- a-HfO2 (6.7 OH/nm²), F atom (bonded to Ti, and to Hf of the surface) of intact adsorbed TiF4, coverage 0.84 per nm²: r²SCAN+rVV10 (remark: one small patch, and a learned potential made the glass; partly dissociated, with a bond stretched by over 18%; a bond of the surface opens) bond length F-Ti 2.08 Å, bond length F-Hf (to the surface) 2.08 Å, height above the adsorbate-free surface's top heavy atom -0.2 Å